tetragonal BaFe2As2
functional: PBEsol
net moment: 0.00 μB/atom

Ba4TiIr2O12 (No. 186)
functional: r2SCAN
bulk modulus: 111 GPa

BaHfSeS2 (No. 19)
functional: r²SCAN+rVV10
net moment: 0.00 μB/atom

NiPd5 (No. 187)
functional: r2SCAN
density: 11.32 g/cm³
energy above competing phases: 43 meV/atom
cohesive energy: 4.16 eV/atom
states at Fermi level: 1.06 per eV per atom

CuAuCdO (No. 99)
functional: r2SCAN
density: 11.62 g/cm³
energy above competing phases: 22 meV/atom
cohesive energy: 3.44 eV/atom
states at Fermi level: 0.14 per eV per atom

CoScVS4 (No. 8)
functional: r²SCAN+rVV10
volume: 17.4 Å³/atom

ZrAg3Si (No. 107)
functional: r2SCAN
density: 7.80 g/cm³
energy above competing phases: 341 meV/atom
cohesive energy: 3.85 eV/atom
states at Fermi level: 0.43 per eV per atom

Ga2TaO3 (No. 129)
functional: r2SCAN
density: 5.99 g/cm³
energy above competing phases: 280 meV/atom
cohesive energy: 5.51 eV/atom
states at Fermi level: 0.18 per eV per atom